## Mo1 O6 W1 (space group Pmn21)
r²SCAN0 results
theoretical energy band gap: 3.43 eV